* AlInN₂ in Cm: PET-OMAD-S+D3(BJ) (machine-learned potential) mean atomic volume 12.6 A^3/atom